Q: What does r2SCAN+rVV10 give for a (102)-oriented Cu3AlSe4 surface in I-42m?
A: The work function is 5.7 eV.